{"formula": "F4 Fe1 I2 Pb2", "sg": "I4/mmm", "xc": "the learned potential PET-OMATPES, at its own relaxed structure and not DFT's", "equilibrium volume predicted by a machine-learned interatomic potential [Å³/atom]": 22.99, "E_f (MLIP energies, MLIP-relaxed geometries) [eV/atom]": -1.813, "ΔE_MLIP vs. competing phases (all phases MLIP-relaxed) [meV atom⁻¹]": 97}
{"formula": "Ge1 Ni2 P1 Sr2", "sg": "Pnma", "xc": "the learned potential PET-OMATPES, at its own relaxed structure and not DFT's", "equilibrium volume predicted by a machine-learned interatomic potential [Å³/atom]": 21.05, "E_f (MLIP energies, MLIP-relaxed geometries) [eV/atom]": -0.702, "ΔE_MLIP vs. competing phases (all phases MLIP-relaxed) [meV atom⁻¹]": 61}
{"formula": "I5 Pt1 Tl2", "sg": "P1̄", "xc": "the learned potential PET-MAD, at its own relaxed structure and not DFT's", "equilibrium volume predicted by a machine-learned interatomic potential [Å³/atom]": 40.91, "E_f (MLIP energies, MLIP-relaxed geometries) [eV/atom]": -0.470, "ΔE_MLIP vs. competing phases (all phases MLIP-relaxed) [meV atom⁻¹]": 30}
{"formula": "Ce1 Cr1 H8", "sg": "Amm2", "xc": "the learned potential PET-OMATPES, at its own relaxed structure and not DFT's", "equilibrium volume predicted by a machine-learned interatomic potential [Å³/atom]": 7.65, "E_f (MLIP energies, MLIP-relaxed geometries) [eV/atom]": -0.221, "ΔE_MLIP vs. competing phases (all phases MLIP-relaxed) [meV atom⁻¹]": 61}
{"formula": "Si1 Sn2 Y3", "sg": "Cmcm", "xc": "the learned potential PET-MAD, at its own relaxed structure and not DFT's", "equilibrium volume predicted by a machine-learned interatomic potential [Å³/atom]": 25.74, "E_f (MLIP energies, MLIP-relaxed geometries) [eV/atom]": -0.837, "ΔE_MLIP vs. competing phases (all phases MLIP-relaxed) [meV atom⁻¹]": 45}
{"formula": "In1 N5 Sn2 Sr2", "sg": "Cm", "xc": "the learned potential PET-MAD, at its own relaxed structure and not DFT's", "equilibrium volume predicted by a machine-learned interatomic potential [Å³/atom]": 14.95, "E_f (MLIP energies, MLIP-relaxed geometries) [eV/atom]": -0.310, "ΔE_MLIP vs. competing phases (all phases MLIP-relaxed) [meV atom⁻¹]": 80}
{"formula": "Ba3 O9 Zr2", "sg": "C2", "xc": "the learned potential PET-MAD, at its own relaxed structure and not DFT's", "equilibrium volume predicted by a machine-learned interatomic potential [Å³/atom]": 15.08, "E_f (MLIP energies, MLIP-relaxed geometries) [eV/atom]": -2.941, "ΔE_MLIP vs. competing phases (all phases MLIP-relaxed) [meV atom⁻¹]": 93}
{"formula": "F2 O1 Pu1", "sg": "P6₃/mmc", "xc": "the learned potential PET-OMATPES, at its own relaxed structure and not DFT's", "equilibrium volume predicted by a machine-learned interatomic potential [Å³/atom]": 11.81, "E_f (MLIP energies, MLIP-relaxed geometries) [eV/atom]": -3.834, "ΔE_MLIP vs. competing phases (all phases MLIP-relaxed) [meV atom⁻¹]": -58}
{"formula": "Ce3Ni4Al8Ge14", "sg": "P-3m1", "xc": "the learned potential PET-OMATPES, at its own relaxed structure and not DFT's", "equilibrium volume predicted by a machine-learned interatomic potential [Å³/atom]": 19.30, "E_f (MLIP energies, MLIP-relaxed geometries) [eV/atom]": -0.380, "ΔE_MLIP vs. competing phases (all phases MLIP-relaxed) [meV atom⁻¹]": 74}
{"formula": "VWC2", "sg": "P3m1", "xc": "the learned potential PET-OMATPES, at its own relaxed structure and not DFT's", "equilibrium volume predicted by a machine-learned interatomic potential [Å³/atom]": 9.70, "E_f (MLIP energies, MLIP-relaxed geometries) [eV/atom]": -0.302, "ΔE_MLIP vs. competing phases (all phases MLIP-relaxed) [meV atom⁻¹]": 66}
{"formula": "Cu1 I2 Na4 O2", "sg": "Ibam", "xc": "the learned potential PET-MAD, at its own relaxed structure and not DFT's", "equilibrium volume predicted by a machine-learned interatomic potential [Å³/atom]": 23.78, "E_f (MLIP energies, MLIP-relaxed geometries) [eV/atom]": -1.269, "ΔE_MLIP vs. competing phases (all phases MLIP-relaxed) [meV atom⁻¹]": 84}
{"formula": "MnNi3P", "sg": "P4/nmm", "xc": "the learned potential PET-OMATPES, at its own relaxed structure and not DFT's", "equilibrium volume predicted by a machine-learned interatomic potential [Å³/atom]": 12.62, "E_f (MLIP energies, MLIP-relaxed geometries) [eV/atom]": -0.079, "ΔE_MLIP vs. competing phases (all phases MLIP-relaxed) [meV atom⁻¹]": 391}
{"formula": "La1 Ni3 O6", "sg": "C2/m", "xc": "the learned potential PET-OMATPES, at its own relaxed structure and not DFT's", "equilibrium volume predicted by a machine-learned interatomic potential [Å³/atom]": 12.27, "E_f (MLIP energies, MLIP-relaxed geometries) [eV/atom]": -1.698, "ΔE_MLIP vs. competing phases (all phases MLIP-relaxed) [meV atom⁻¹]": 73}
{"formula": "F6 Mn1 V2", "sg": "P312", "xc": "the learned potential PET-OMATPES, at its own relaxed structure and not DFT's", "equilibrium volume predicted by a machine-learned interatomic potential [Å³/atom]": 14.65, "E_f (MLIP energies, MLIP-relaxed geometries) [eV/atom]": -2.818, "ΔE_MLIP vs. competing phases (all phases MLIP-relaxed) [meV atom⁻¹]": 191}
{"formula": "N3 Pa1 Th1", "sg": "C2/m", "xc": "the learned potential PET-MAD, at its own relaxed structure and not DFT's", "equilibrium volume predicted by a machine-learned interatomic potential [Å³/atom]": 15.01, "E_f (MLIP energies, MLIP-relaxed geometries) [eV/atom]": -1.900, "ΔE_MLIP vs. competing phases (all phases MLIP-relaxed) [meV atom⁻¹]": 140}
{"formula": "Ge3 Te4 Th5", "sg": "P3̄m1", "xc": "the learned potential PET-MAD, at its own relaxed structure and not DFT's", "equilibrium volume predicted by a machine-learned interatomic potential [Å³/atom]": 34.64, "E_f (MLIP energies, MLIP-relaxed geometries) [eV/atom]": -1.156, "ΔE_MLIP vs. competing phases (all phases MLIP-relaxed) [meV atom⁻¹]": 118}